DFT results

Formula	Case	Method	Remark	Result
a-SiO2 slab with 4.1 surface OH per nm²	Mo(CO)6 adsorbed, surface cell area 1.45 nm², p = 10 Pa	transition-state theory on ωB97M-V//r2SCAN+rVV10	not checked against measurements; one patch of a glass that a learned potential made; the slab has a lower form	lg θeq for molecular adsorption at 250 °C, with no reactions considered -7.0
amorphous Al2O3 with 7.2 OH per nm²	MoOCl4 adsorbed on a full inhibitor layer of acetylacetone (enol) (bound by Hacac + OH* → C5H7O2* + H2O; 3.6 per nm²), less one molecule per cell,, 1.11 nm² cell, gas at 10 Pa	transition-state theory on r2SCAN+rVV10	not checked against measurements; a better pose may have been missed; one patch of a glass that a learned potential made; the slab has a lower form; with estimated vibrations	lg θeq for molecular adsorption at 400 °C, with no reactions considered -7.9